Computed values

Ge2BiSbTe5 (R3m, no. 160), neutral fluorine in an interstitial position (F(i)), 36-site supercell, all Δμ = 0 relative to the elemental phases by SevenNet-l3i5 (machine-learned potential) (remark: doubtful: it includes the strain energy of another functional's geometry) → defect formation energy -1.78 eV
fluorite-type PtAl2 (Fm-3m), neutral Pt vacancy, 48-atom cell, Al-rich by DFT (PBEsol) → defect formation energy 0.92 eV
RuCoSi2(110) slab (P4/mmm, no. 123), thickness t = 4.1 Å by DFT (PBE) → density of states within about 0.2 eV of the Fermi energy 0.756 states/eV per atom
Ge (P63/mmc), (0001) surface, 12.0 Å film by SCAN (remark: doubtful: it includes the strain energy of another functional's geometry) → surface energy σ 0.42 J/m2 [measured: Ge (Fd-3m): surface energy = 1.06 J/m² ({111} implied)]